When the reaction [C4H12NSi]* + Ru(chd)(CO)3 → [C4H12NSi]Ru(chd)(CO)2* + CO (Ru(chd)(CO)3 = tricarbonyl(1,3-cyclohexadiene)ruthenium) at a full inhibitor layer of bis(dimethylamino)dimethylsilane (bound by SiMe2(NMe2)2 + H* → SiC4H12N* + C2H7N; 2.1 per nm²), less one molecule per cell, on amorphous SiO2 with 4.1 OH/nm² (cell footprint 1.45 nm²) is calculated with rev-vdW-DF2//r²SCAN+rVV10 (remark: not checked against measurements; an unconfirmed saddle; one patch of a glass that a learned potential made; the reference layer relaxed to a lower form; the slab has a lower form), the apparent barrier (transition state vs. separated reactants) is 1.39 eV and the activation barrier relative to the adsorbed state is 2.02 eV.
When the reaction SiH2Cl2 → SiH2Cl* + Cl* on bare Si0.5Ge0.5(100), with buckled dimers (p(2×2)) (1.22 nm² cell) is calculated with optB88-vdW//r²SCAN+rVV10 (remark: r2SCAN+rVV10 missed its lab check on barriers; a lower path may exist; one random arrangement of the alloy), the apparent barrier (transition state vs. separated reactants) is -0.27 eV.
We ran optB88-vdW//r²SCAN+rVV10 on the reaction MoO2Cl2 → MoOCl2* + O* at a full inhibitor layer of hexanethiol (bound by HexSH → C6H13* + S* + ½ H2; 2.6 per nm²) on bare Mo(110) (1.54 nm² cell) (remark: not checked against measurements; from a constrained structure, not a true saddle; other bonds change too; the inhibitors move aside, over an unknown barrier) and found that its apparent barrier (transition state vs. separated reactants) is -2.32 eV and its E_TS(inhibited) − E_TS(uninhibited), each at its best site is 2.30 eV.
We ran rev-vdW-DF2//r²SCAN+rVV10 on the reaction [C5H7O2]* + Ru(chd)(CO)3 → [C5H7O2]Ru(chd)(CO)2* + CO (Ru(chd)(CO)3 = tricarbonyl(1,3-cyclohexadiene)ruthenium) at a full inhibitor layer of acetylacetone (enol) (bound by Hacac → C5H7O2* + ½ H2; 2.5 per nm²) on clean (0001) facet of Ru (cell footprint 1.57 nm²) (remark: not checked against measurements; an unconfirmed saddle) and found that its apparent barrier (transition state vs. separated reactants) is 1.22 eV and its activation barrier relative to the adsorbed state is 1.89 eV.
We ran HSE06-D3(BJ)//r²SCAN+rVV10 on the reaction N-H* + Ru(EtCp)(dmpd) → N-Ru(EtCp)* + Hdmpd (Ru(EtCp)(dmpd) = (2,4-dimethylpentadienyl)(ethylcyclopentadienyl)ruthenium) at a full inhibitor layer of acetic acid (bound by AcOH + NH2* → C2H3O2* + NH3; 4.3 per nm²) on a-Si3N4 slab terminated by NH2 (4.3 nm⁻²) and NH (4.3 nm⁻²) (cell footprint 1.16 nm²) (remark: not checked against measurements; from a constrained structure, not a true saddle; its edge-sharing tetrahedra may be unusually reactive; one patch of a glass that a learned potential made; the slab has a lower form) and found that its apparent barrier (transition state vs. separated reactants) is 2.21 eV, its activation barrier relative to the adsorbed state is 3.21 eV and its E_TS(inhibited) − E_TS(uninhibited), each at its best site is 1.97 eV.
We ran rev-vdW-DF2//r²SCAN+rVV10 on the reaction MoCl5 → MoCl4* + Cl* at a full inhibitor layer of tris(dimethylamino)(methyl)silane (bound by SiMe(NMe2)3 → SiC5H15N2* + C2H6N*; 1.3 per nm²), less one molecule per cell, on bare W(110) (1.48 nm² cell) (remark: not checked against measurements) and found that its apparent barrier (transition state vs. separated reactants) is -5.91 eV, its activation barrier relative to the adsorbed state is 0.48 eV and its E_TS(inhibited) − E_TS(uninhibited), each at its best site is 0.23 eV.
When the reaction Al-O + CH3OH → Al-OCH3 + H-O of one molecule with one Al-O bond in Al2O3 in non-crystalline form (minimum from a search over such bonds) is calculated with r²SCAN on r²SCAN+rVV10 geometries (remark: barely checked against measurements; a learned potential made the glass; probably about 0.2 eV too low, to judge by coupled cluster on molecules; the search is unsure in glasses with a metal; the molecule may have easier ways to react; the attacked bond doesn't fully break; a higher saddle may lie on the way), the TS energy (relative to the isolated molecule and bare glass) is 1.59 eV.
When the reaction O-H* + HfI4 → O-HfI3* + HI at a full inhibitor layer of (dimethylamino)trimethylsilane (bound by SiMe3(NMe2) + H* → SiC3H9* + C2H7N; 2.5 per nm²), less one molecule per cell, on amorphous HfO2 with 6.7 OH/nm² (cell footprint 1.19 nm²) is calculated with ωB97M-V//r²SCAN+rVV10 (remark: not checked against measurements; a higher saddle may lie on the way; a lower path may exist; one patch of a glass that a learned potential made; the top may be a constrained point on the way into the layer), the apparent barrier (transition state vs. separated reactants) is -0.73 eV and the E_TS(inhibited) − E_TS(uninhibited), each at its best site is 1.52 eV.
When the reaction C5H7O2* + H2O → Hacac + OH* at a full inhibitor layer of acetylacetone (enol) (bound by Hacac → C5H7O2* + ½ H2; 2.7 per nm²) on clean (111) facet of Cu (cell footprint 1.48 nm²) is calculated with rev-vdW-DF2//r²SCAN+rVV10 (remark: r2SCAN+rVV10 missed its lab check on layers' densities and losses; from a constrained structure, not a true saddle), the apparent barrier (transition state vs. separated reactants) is -0.04 eV.